{"formula": "amorphous InGaZnO4", "case": "O atom (neighbours Ga at 1.83 Å (which has 4 O), Zn at 2.02 Å (5 O), In at 2.06 Å (5 O)), defect-free, quenched sample 5", "xc": "r²SCAN ΔSCF", "remark": "not checked against measurements; a learned potential made the glass", "XPS chemical shift ΔE_b of the O 1s level relative to its mean in the defect-free film [eV]": -0.46}